Q: What does r2SCAN meta-GGA give for an In atom (with a share of the trapped electrons; neighbours O at 2.16, 2.16, 2.32 and 2.52 Å; nearest metal Ga at 2.70 Å; 1.8 Å from the defect) at an O vacancy (charge 0; the missing O was bonded to 2 In and 1 Ga; nearest metals Ga at 1.6 Å, In at 1.8 Å, In at 2.4 Å, Ga at 3.4 Å and In at 3.6 Å) in amorphous InGaZnO4 of low density (4.75 g/cm³) (remark: such values missed their lab check, which had only other elements; a learned potential made the glass)?
A: The quadrupole coupling C_Q of ¹¹⁵In is 232 MHz and the field-gradient asymmetry η is 0.31.